crystal	symmetry	functional	mean distance from Sr to its 9 nearest neighbours [Å]
BaSr3Mg4Ag4	Amm2	r2SCAN meta-GGA	3.535
Sr5CaNi3Si9	Amm2, orthorhombic	r2SCAN meta-GGA	3.350